Computed values

reaction Ru(EtCp)(dmpd)* → Ru(cyclo[C(CH2CH2)CHCHCHCH])(dmpd)* + H* on Ru(10-11), dmpd: 2,4-dimethylpentadienyl / harmonic transition-state theory on r²SCAN+rVV10//rev-vdW-DF2 (remark: the same calculation in rev-vdW-DF2 missed its lab check on barriers; an adsorbate's ring lies on the surface, and has nearly left its metal) / log10 of the backward rate constant in s⁻¹ (300 °C, per site at unit coverages): -27.3